- ZrO2 (polar orthorhombic, No. 29) doped with Gd and Nb on 12.5% and 12.5% of the cation sites respectively, stress-free, one quasi-random Zr24Gd4Nb4O64 cell: r2SCAN+rVV10 effective coordination number of O 3.2, mean bond length at O sites 2.136 angstrom
- Hf0.5Zr0.5O2:Ge (Pca2₁, Ge on 6.25% of cation sites), clamped to the polar phase's (111) plane at -1% biaxial strain, in its own lowest orientation, one quasi-random Hf15Zr15Ge2O64 cell: r2SCAN+rVV10 effective coordination number of O 3.2, mean bond length at O sites 2.104 angstrom
- Gd/F co-substituted tetragonal Hf0.5Zr0.5O2 of space group P42/nmc, with Gd on 3.12% of cation sites and F on 1.56% of anion sites, stress-free, one quasi-random Zr16Hf15GdO63F cell: r2SCAN+rVV10 effective coordination number of O 3.3, mean bond length at O sites 2.149 angstrom, effective coordination number of F 3.3, mean bond length at F sites 2.266 angstrom
- Pca21-phase ZrO2 doped with 12.5% Y and 6.25% Si (cation-site basis) and containing 3.12% compensating O vacancies (O-site basis), stress-free, one quasi-random Zr26Y4Si2O62 cell: r2SCAN+rVV10 effective coordination number of O 3.0, mean bond length at O sites 2.084 angstrom